MACE-MPA-0 (machine-learned potential) gives the trigonal Au1 Cu3 Sn4(10-10) surface (space group P-3m1) (thickness t = 3.7 Å) a surface formation energy of 0.5 J m-2.
r²SCAN gives the (010) surface of Au2O3 (space group Fdd2) (6.4 Å film) a surface formation energy of 1.4 J m-2.
vdW-DF-cx predicts that the hexagonal Ge1 Pd1 Ti1(10-10) surface (space group P-62m) (thickness t = 9.5 Å) (remark: doubtful: it includes the strain energy of another functional's geometry) has a surface formation energy of 2.1 J m-2.
PET-OMat-S+D3(BJ) (machine-learned potential) predicts that the rock-salt CsCl(110) surface (space group Fm-3m) (thickness t = 22.5 Å) has a surface formation energy of 0.3 J m-2.
SevenNet-l3i5 (machine-learned potential) gives the (001) surface of PdSe2 (space group Pa-3) (9.3 Å film) a surface formation energy of 0.0 J m-2.
PET-OMAD-S (machine-learned potential) gives the tetragonal In3 Ru1(001) surface (space group P42/mnm) (thickness t = 10.8 Å) a surface formation energy of 1.4 J m-2.
GGA-PBEsol predicts that the orthorhombic Al2 C1 N1 Ti2(010) surface (space group Imm2) (thickness t = 8.3 Å) has a surface formation energy of 1.3 J m-2.
GGA-PBE gives the vacancy-ordered double perovskite Cs2HfCl6(111) surface (thickness t = 5.9 Å) (remark: doubtful: it includes the strain energy of another functional's geometry) a surface formation energy of 0.0 J m-2.
r2SCAN+rVV10 predicts that the rhombohedral Al3 Ni1(11-20) surface (space group R-3m) (thickness t = 7.2 Å) (remark: doubtful: it includes the strain energy of another functional's geometry) has a surface formation energy of 1.6 J m-2.
PBE+D3 predicts that the rhombohedral As1 Ga1 In1 P1(11-20) surface (space group R3m) (thickness t = 8.3 Å) (remark: doubtful: it includes the strain energy of another functional's geometry) has a surface formation energy of 0.7 J m-2.
GGA-PBE gives the fluorite-type CoSi2(111) surface (thickness t = 18.4 Å) (remark: doubtful: it includes the strain energy of another functional's geometry) a surface formation energy of 1.5 J m-2.
SevenNet-l3i5 (machine-learned potential) gives the trigonal ordered Ga0.5Al0.5N(11-20) surface (space group P3m1) (thickness t = 4.7 Å) a surface formation energy of 2.0 J m-2.
WC gives the rhombohedral Cd1 Se1 Te1 Zn1(11-20) surface (space group R3m) (thickness t = 8.6 Å) (remark: doubtful: it includes the strain energy of another functional's geometry) a surface formation energy of 0.3 J m-2.
MACE-MPA-0 (machine-learned potential) predicts that the (110) surface of rock-salt ZnO (space group Fm-3m) (7.7 Å film) has a surface formation energy of 1.4 J m-2.
Measurements on the (110) surface of Ga1 P1 (F-43m) find a surface energy of 1.5 J/m² (single crystal, (110) face, indentation bend fracture). GGA-PBE predicts that the Ga1 P1(110) surface (thickness t = 15.6 Å) has a surface formation energy of 0.8 J m-2.
Experiment gives InP (F-43m) a surface energy of 0.86 J/m² (single crystal, (110) face, indentation bend fracture). MACE-MPA-0+D3(BJ) (machine-learned potential) predicts that the (10-10) surface of wurtzite InP (space group P63mc) (7.3 Å film) has a surface formation energy of 0.7 J m-2.